Simulation summary

Q: What does r²SCAN give for vacancy-mediated migration of Co in cubic zirconium nitride in No. 225 (substituting for N, as a complex with a vacant N site)?
A: The Bader charge of Co (in the lowest state) is -1.89 e, the magnetic moment of Co (in the lowest state) is 0.0 μB, the relaxation volume (in the lowest state) is 9.9 Å³ and the shortest Co-Zr distance (in the lowest state) is 2.35 Å.

Q: What does r2SCAN on r2SCAN+rVV10 geometries give for a surface Co atom (bonded to 7 Si, and to C of the adsorbate; 0.5 Å below the adsorbate-free surface's top heavy atom) beside reacted hexafluorobutadiene (split into C4F5 (on Co and Si) and F (on Si)) on clean Si-Co-Si trilayer-terminated CoSi2(111) (adsorbed at a surface density of 0.91 × 10¹⁴ per cm²) (remark: other products may be lower)?
A: The Bader charge of Co (ground state) is -0.84 e and the Bader charge of Co (with the core hole, counting its charge) is -0.63 e.

Q: What does r2SCAN on r2SCAN+rVV10 geometries give for a surface Co atom (bonded to 9 Co, and to F of the adsorbate; 0.1 Å above the adsorbate-free surface's top heavy atom; one of 7 alike) beside reacted SF6 (split into F4S (on Co) and 2 × F (on Co)) on clean Co(0001) (adsorbed at a surface density of 1.19 × 10¹⁴ per cm²) (remark: other products may be lower)?
A: The Bader charge of Co (ground state) is 0.18 e, the Bader charge of Co (with the core hole, counting its charge) is 0.05 e, the local spin moment of Co (ground state) is 1.93 μB and the local spin moment of Co (with the core hole) is 0.59 μB.

Q: What does r2SCAN+rVV10 give for a single Co atom on unsupported monolayer hexagonal BN with a one-ring, six-atom pore (at the relaxed adatom position)?
A: The Bader charge of Co is 0.78 e, the Hirshfeld moment of Co is 2.08 μB, the net spin moment is 1 μB and the shortest Co-N distance is 1.89 Å.

Task: estimate the r²SCAN result for Co migration by the vacancy mechanism in NbB2 in P6/mmm (on Nb's site, paired with a vacancy of Nb).
Answer: Bader charge of Co (at the transition state) 0.11 e, magnetic moment of Co (at the transition state) 0.0 μB, relaxation volume (at the transition state) -1.2 Å³, shortest Co-B distance (at the transition state) 2.03 Å and shortest Co-Nb distance (at the transition state) 2.59 Å

Task: estimate the r²SCAN result for vacancy-mediated migration of Co in cubic hafnium nitride in No. 225 (substituting for N, as a complex with a vacant N site).
Answer: Bader charge of Co (in the lowest state) -2.06 e, magnetic moment of Co (in the lowest state) 0.0 μB, relaxation volume (in the lowest state) 9.8 Å³ and shortest Co-Hf distance (in the lowest state) 2.32 Å

Task: estimate the r²SCAN result for an extra Co atom in amorphous SiOCN with 11% H (charge +1, mean over cells' lowest sites) (remark: the glass is a bond-switching model).
Answer: Bader charge of Co 0.71 e and net spin moment 2 μB

Task: estimate the r2SCAN+rVV10 result for single Co atom on freestanding monolayer 1H-MoSe2 with an O_Se substitutional defect in the upper face (binding site reached from above the sheet).
Answer: Bader charge of Co 0.52 e, Hirshfeld moment of Co 2.30 μB, net spin moment 3 μB, shortest Co-O distance 1.97 Å, shortest Co-Se distance 2.39 Å and shortest Co-Mo distance 2.62 Å

Task: estimate the r2SCAN+rVV10 result for lone cobalt atom on a free-standing one-layer 1H-WSe2 membrane with a top-side Se vacancy dimer (binding site reached from above the sheet).
Answer: Bader charge of Co -0.02 e, Hirshfeld moment of Co 1.45 μB, net spin moment 1 μB, shortest Co-W distance 2.34 Å and shortest Co-Se distance 2.50 Å

Q: What does r2SCAN on r2SCAN+rVV10 geometries give for a Co atom (bonded to 6 C, and to Si of the surface) of intact adsorbed CoCp(CO)2 on bare Si(100) slab with p(2×2) dimer buckling (adsorbed at a surface density of 0.85 × 10¹⁴ per cm²) (remark: partly dissociated, with a bond stretched by over 18%)?
A: The Bader charge of Co (ground state) is 0.41 e.

Q: What does r2SCAN+rVV10 give for one Co atom on free-standing graphene with a divacancy whose 4 rim atoms are replaced by N (where it lands)?
A: The Bader charge of Co is 1.10 e, the Hirshfeld moment of Co is 1.01 μB, the net spin moment is 1 μB and the shortest Co-N distance is 1.88 Å.

Q: What does r2SCAN+rVV10 give for single Co atom on free-standing monolayer 1H-WS2 with a V_WS6 vacancy complex (one W and its six S neighbours missing) (at the relaxed adatom position)?
A: The Bader charge of Co is 0.14 e, the Hirshfeld moment of Co is 2.35 μB, the net spin moment is 3 μB and the shortest Co-W distance is 2.95 Å.